At the RPBE level, S segregated to the Σ75 (3 $\bar{4}$ 0)/(2 $\bar{1}$1 10) asymmetric grain boundary (52.2°) in fcc Cu (minimum-energy arrangement found, solute density 4.17 atoms nm⁻²) (remark: not checked against measurements; the solute changed the boundary's structure; a lower structure may exist) shows an average segregation energy per solute atom (reference: most stable site in bulk Cu, negative if bound) of -0.93 eV.